Fe₃Co (0001) surface in P-6m2 | DFT-r2SCAN | surface energy: 2.18 J/m²
ScAuGe in P6₃mc | DFT-r2SCAN | density: 9.33 g/cm³ | energy above competing phases: -51 meV/atom | cohesive energy: 4.56 eV/atom | states at Fermi level: 0.14 per eV per atom